First-principles data

According to DFT (r2SCAN), Mg3PdGa2Al3 intermetallic in P-62m (remark: without LO-TO splitting) has a highest phonon wavenumber at q = 0 (without LO–TO splitting) of 305 cm-1.
According to PET-OMat-S (machine-learned potential), Mo3Ru4Zn intermetallic in R-3m (remark: without LO-TO splitting) has a highest phonon wavenumber at q = 0 (without LO–TO splitting) of 240 cm-1.
According to DFT (r2SCAN), Mn4Co3Ni intermetallic in Amm2 (remark: doubtful: a missing or small moment may come from starting with too little spin, or none; without LO-TO splitting) has a highest phonon wavenumber at q = 0 (without LO–TO splitting) of 345 cm-1.
At the MACE-MPA-0 (machine-learned potential) level, NaGaGeO4 in I-4 (remark: without LO-TO splitting) shows a highest phonon wavenumber at q = 0 (without LO–TO splitting) of 784 cm-1.
According to PET-OMAD-S+D3(BJ) (machine-learned potential), Al3B4P5As2 in Imm2 (remark: without LO-TO splitting) has a highest phonon wavenumber at q = 0 (without LO–TO splitting) of 732 cm-1.
According to PET-OMat-S (machine-learned potential), Fe5Si (iron silicide) in Cmmm (remark: without LO-TO splitting) has a highest phonon wavenumber at q = 0 (without LO–TO splitting) of 344 cm-1.
According to MACE-MPA-0 (machine-learned potential), Ni2Ge3Si in Aem2 (remark: without LO-TO splitting) has a highest phonon wavenumber at q = 0 (without LO–TO splitting) of 297 cm-1.
At the rVV10 level, MnCoSe2 in P-4m2 (remark: doubtful; without LO-TO splitting) shows a highest phonon wavenumber at q = 0 (without LO–TO splitting) of 291 cm-1.
According to N12, potassium hexafluoroantimonate(V) (KSbF6) in R-3 (on the lattice of KUF6) (remark: without LO-TO splitting) has a highest phonon wavenumber at q = 0 (without LO–TO splitting) of 649 cm-1.
At the DFT (PBEsol) level, Co4AgCu in Amm2 (remark: without LO-TO splitting) shows a highest phonon wavenumber at q = 0 (without LO–TO splitting) of 267 cm-1.
At the DFT (PBEsol) level, Ge3Si3N8 in R3 (+1.5% biaxial strain in the (0001) plane) (remark: without LO-TO splitting) shows a highest phonon wavenumber at q = 0 (without LO–TO splitting) of 881 cm-1.
According to PET-MAD-S 1.6 (machine-learned potential), Rb2Zn2PAs in P3m1 (remark: without LO-TO splitting) has a highest phonon wavenumber at q = 0 (without LO–TO splitting) of 279 cm-1.
According to DFT (PBEsol), SrCrF6 (strontium chromium fluoride) in Fm-3m (remark: without LO-TO splitting) has a highest phonon wavenumber at q = 0 (without LO–TO splitting) of 636 cm-1.
According to rVV10, MnC18N5H16O4 in P-1 (+4.5% uniaxial strain along [001], other dimensions held) (remark: without LO-TO splitting) has a highest phonon wavenumber at q = 0 (without LO–TO splitting) of 3114 cm-1.
According to DFT-LDA, RbMnS2 (rubidium manganese sulfide) in I-4m2 (remark: not the ground state; doubtful; without LO-TO splitting) has a highest phonon wavenumber at q = 0 (without LO–TO splitting) of 464 cm-1.
According to MACE-MPA-0 (machine-learned potential), VFeCoNi intermetallic in Pmmm (remark: without LO-TO splitting) has a highest phonon wavenumber at q = 0 (without LO–TO splitting) of 280 cm-1.
At the r2SCAN+D3(BJ) level, CH3Cl in P2_1/c (at 4 GPa) (remark: without LO-TO splitting) shows a highest phonon wavenumber at q = 0 (without LO–TO splitting) of 3224 cm-1.
At the PET-OMAD-S (machine-learned potential) level, InGaAl2BAs5 in Cm (remark: without LO-TO splitting) shows a highest phonon wavenumber at q = 0 (without LO–TO splitting) of 579 cm-1.
At the PET-OMAD-S (machine-learned potential) level, ScGa2Al4P7 (scandium gallium aluminum phosphide) in Imm2 (remark: without LO-TO splitting) shows a highest phonon wavenumber at q = 0 (without LO–TO splitting) of 467 cm-1.
According to PET-OMat-S (machine-learned potential), RhCuAl4 intermetallic in C2/m (remark: without LO-TO splitting) has a highest phonon wavenumber at q = 0 (without LO–TO splitting) of 390 cm-1.
At the PET-OMat-S (machine-learned potential) level, W4CoP (tungsten cobalt phosphide) in P4/mcc (remark: without LO-TO splitting) shows a highest phonon wavenumber at q = 0 (without LO–TO splitting) of 401 cm-1.
According to r2SCAN+D3(BJ), C12H14Ru in P2_12_12_1 (at 1.5 GPa) (remark: without LO-TO splitting) has a highest phonon wavenumber at q = 0 (without LO–TO splitting) of 3216 cm-1.
At the DFT (PBEsol) level, YAl12 intermetallic in Fm-3m (remark: without LO-TO splitting) shows a highest phonon wavenumber at q = 0 (without LO–TO splitting) of 466 cm-1.
According to MACE-MPA-0 (machine-learned potential), Hf3Bi2Sb (hafnium bismuth antimonide) in Cmcm (remark: without LO-TO splitting) has a highest phonon wavenumber at q = 0 (without LO–TO splitting) of 128 cm-1.
According to DFT (PBEsol), AgIn6Sn in P4/mmm (remark: without LO-TO splitting) has a highest phonon wavenumber at q = 0 (without LO–TO splitting) of 121 cm-1.
At the rev-vdW-DF2 level, Mo2SSe3 in P3m1 (-3% biaxial strain in the (0001) plane) (remark: without LO-TO splitting) shows a highest phonon wavenumber at q = 0 (without LO–TO splitting) of 436 cm-1.
At the DFT (PBEsol) level, RbLiZnTe2 (rubidium lithium zinc telluride) in I-4m2 (remark: without LO-TO splitting) shows a highest phonon wavenumber at q = 0 (without LO–TO splitting) of 342 cm-1.
According to SevenNet-l3i5 (machine-learned potential), W3CP in Cmcm (remark: doubtful: it relaxed to a cell whose proportions differ from the given one's by over 8%; without LO-TO splitting) has a highest phonon wavenumber at q = 0 (without LO–TO splitting) of 570 cm-1.
At the PET-OMat-S (machine-learned potential) level, La3Ru2Pb3 intermetallic in C2/m (remark: without LO-TO splitting) shows a highest phonon wavenumber at q = 0 (without LO–TO splitting) of 191 cm-1.
At the SevenNet-0+D3(BJ) (machine-learned potential) level, C10H6Br6N2O2 in P-1 (remark: doubtful: it relaxed to a cell whose proportions differ from the given one's by over 8%; without LO-TO splitting) shows a highest phonon wavenumber at q = 0 (without LO–TO splitting) of 3372 cm-1.
According to PET-MAD-S 1.6 (machine-learned potential), InAl2 in P-3m1 (-2% biaxial strain in the (0001) plane) (remark: without LO-TO splitting) has a highest phonon wavenumber at q = 0 (without LO–TO splitting) of 286 cm-1.
According to PET-OMat-S (machine-learned potential), Sr2Rh2Co in Immm (remark: without LO-TO splitting) has a highest phonon wavenumber at q = 0 (without LO–TO splitting) of 200 cm-1.